First-principles data

At the PBEsol ΔSCF on r2SCAN+rVV10 geometries level, a surface Y atom (bonded to 5 O, and to O of the adsorbate; 1.2 Å below the adsorbate-free surface's top heavy atom) beside the adsorbed product of the step OH* + CF3COOH → O2CCF3* + H2O on hydroxylated bixbyite Y2O3(111), with 3.1 bridging OH per nm² (coverage 0.52 per nm²) (remark: its lab check passed, but had no case like this; the product may have lower forms; less sure for a transition metal in a compound) shows a ΔBE(Y 3d5/2) vs. the substrate peak of 0.61 eV.